DFT results

Within r2SCAN+rVV10, silver beryllium bromide (Ag2BeBr4) (Fd-3m) is found to have a crystallographic density Dx of 5.41 g/cm3, a decomposition energy ΔEd (compound minus competing phases) of 51 meV per atom and a cohesive energy of 2.99 eV per atom.

thallium actinium iodide (TlAc2I2) (R-3m) was studied in vdW-DF3-opt2, where its ΔHf equals -1.0 eV per atom.

Ba3Pb5 (Cmcm) was studied in DFT-PBE, where its magnetization M equals 0.0 μB per atom.

CsNaPd4P4 (Amm2) was studied in DFT-r2SCAN, where its cell volume per atom equals 22 A^3/atom.